First-principles data

Formula; Case; Functional; Remark; IR intensity increase ΔI per cell, as one line of the same peak height [km/mol]
α-cristobalite SiO2(101) with 4.9 single silanols per nm²; gain peak (mostly the O-H stretch of hydrogen-bonded OH bonded to Si) in the infrared difference spectrum (after less before, reacting groups only, field normal to the surface, 20 cm-1 line width) of the step O-HfI3* + H2S → O-HfI2(SH)* + HI (earlier: HfI4 binds at O-H and loses I as HI), 1.6 nm² cell; r²SCAN+rVV10; "not checked against measurements; the product may have lower forms"; 210
amorphous InGaZnO4 with 6.9 OH/nm²; gain peak (mostly the O-H stretch of hydrogen-bonded OH bonded to Si) in the infrared difference spectrum (after less before, reacting groups only, field normal to the surface, 20 cm-1 line width) of the step O-SiH3* + H2O → O-SiH2(OH)* + H2 (earlier: SiH3(NiPr2) binds at O-H and loses NiPr2 as HNiPr2), simulation cell of 1.2 nm²; r²SCAN+rVV10; "not checked against measurements; one small patch, and a learned potential made the glass; the product may have lower forms"; 17
hydroxylated α-Al2O3(0001) slab bearing 15.3 bridging OH per square nanometer of surface; gain peak (mostly the O-H stretch of OH bonded to two Al) in the infrared difference spectrum (after less before, reacting groups only, field normal to the surface, 20 cm-1 line width) of the step O-H* + (O)2HfCl2* → (O)3HfCl* + HCl (earlier: HfCl4 binds at O-H and loses Cl as HCl, then the grafted group loses Cl as HCl to another O-H), simulation cell of 1.4 nm²; r²SCAN+rVV10; "not checked against measurements; the product may have lower forms"; 16
Si(100)-(2×1), with one H on each dimer atom; gain peak (mostly the symmetric C-H stretch of CH3 bonded to Si) in the infrared difference spectrum (after less before, reacting groups only, field normal to the surface, 20 cm-1 line width) of the step Si-H* + SiMe3(NMe2) → Si-SiMe3* + HNMe2, 1.2 nm² cell; r²SCAN+rVV10; "not checked against measurements; the product may have lower forms"; 5.8